Calculated properties

| formula | symmetry | case | method | remark | result |
|---|---|---|---|---|---|
| Pd5Cu4 | I4/mmm | - | WC | - | density of states within about 0.2 eV of the Fermi energy 0.770 states/eV per atom |
| rhombohedral Na2PbMnBr6 | R3 | neutral bromine vacancy (site 2 of 2), 30-atom supercell | r2SCAN+rVV10 | - | total spin moment m_s of the cell 16 μ_B; largest on-site spin moment 4.603 μ_B |
| Y2SiSe | R-3m | (10-10) surface, 3.5 Å film | PET-OMat-S (machine-learned potential) | - | surface energy per unit area 1.22 J m-2 |
| HCuOF | P21/c | Zn substituting for Cu, 1 in 8 | PBEsol | - | calculated electronic gap between occupied and empty levels 0.471 eV |
| Cd2SeTe | P4/nmm | (100) surface, 8.3 Å film | SCAN+rVV10 | doubtful: it includes the strain energy of another functional's geometry | surface energy per unit area 0.23 J m-2 |
| tetragonal ZrMo4 | I4/m | - | PBEsol | - | density of states within about 0.2 eV of the Fermi energy 0.570 states/eV per atom |
| half-Heusler TiRhSb | - | (110) surface, 4.3 Å slab | LDA | doubtful: it includes the strain energy of another functional's geometry | surface energy per unit area 1.78 J m-2 |
| Sc3RhPd2Ga3 | P-62m | neutral H interstitial, 27-atom cell | PBEsol | - | density of states within about 0.4 eV of the Fermi energy 0.616 states/eV per atom |
| Pt6Zn2Pb3Sb | Pm | - | PBEsol | - | ΔH_f -0.28 eV per atom |
| rhombohedral Ga3Al5As4Sb4 | R3m | silicon incorporated on the antimony sublattice (site 4 of 4), 1 out of 12 | r2SCAN+rVV10 | - | calculated electronic gap between occupied and empty levels 0.000 eV |
| tetragonal Ba4InO | I4_1/a | (001) surface, 9.0 Å slab | vdW-DF | doubtful: it includes the strain energy of another functional's geometry | surface energy per unit area 0.56 J m-2 |
| orthorhombic Ca2Pd4SnGe3 | C222 | aluminum incorporated on the germanium sublattice (4-fold site), 1 out of 9 | LDA | - | density of states within about 0.4 eV of the Fermi energy 0.468 states/eV per atom |
| TiMoSe4 | Cm | neutral Se-on-Mo antisite, 36-atom cell | HSE12s | - | density of states within about 0.4 eV of the Fermi energy 0.244 states/eV per atom |
| V3P | I-4 | - | PBEsol | - | stiffness matrix element C33 387.9 GPa; stiffness matrix element C44 105.6 GPa; Poisson's ratio (Voigt–Reuss–Hill average) 0.295; polycrystalline longitudinal sound velocity 7.670 km s⁻¹; transverse sound velocity v_t of the polycrystalline aggregate 4.136 km s⁻¹; Θ_D (elastic) 592.5 K |
| rhombohedral CaRuO3 | R-3c | - | PBEsol+DMFT | - | largest long-lived d-shell local moment in the paramagnetic state 1.175 μ_B; largest instantaneous d-shell magnetic moment 1.847 μ_B; mass enhancement m*/m 2.482 |
| tetragonal BaCaMg | I4mm | - | N12-SX | - | density of states within about 0.4 eV of the Fermi energy 0.891 states/eV per atom |
| Sr2MgAu4Si3 | P-4m2 | neutral Au interstitial, 40-atom cell | MS-B86bl | - | density of states within about 0.4 eV of the Fermi energy 0.358 states/eV per atom |
| tetragonal Ag2Bi2O2SSe | P4mm | tellurium incorporated on the sulfur sublattice, 1 out of 4 | HSE06+D3(BJ) | - | calculated largest E_g near the Fermi energy 1.203 eV; calculated electronic gap between occupied and empty levels 1.203 eV |
| cubic ScHfIrCu | F-43m | - | rev-vdW-DF2 | doubtful: it includes the strain energy of another functional's geometry | ΔH_f -0.66 eV per atom |
| trigonal Pt5Se9Te | P3m1 | neutral selenium vacancy (site 7 of 9), 45-atom host supercell, chemical potentials taken from the elemental phases | r2SCAN+D3(BJ) | - | energy of formation 2.04 eV |
| monoclinic Sc2V2O7 | C2/m | (010) surface, 4.4 Å slab | r2SCAN+SOC | - | largest on-site spin moment 0.985 μ_B; magnitude of the largest atomic orbital magnetic moment 0.010 μ_B |
| trigonal Pb2CdI6 | P-31m | - | rev-vdW-DF2 | - | bulk modulus K 13 GPa |
| tetragonal IrCu8 | I4/mmm | - | PET-OMAD-S (machine-learned potential) | - | wavenumber of the lowest-lying optical phonon at the Brillouin zone centre (negative if imaginary) 116.7 cm⁻¹ |
| monoclinic CdZn4S5 | Cm | neutral cadmium on the zinc site (site 1 of 4), 30-atom host supercell, chemical potentials taken from the elemental phases | r2SCAN+D4 | - | energy of formation 0.49 eV |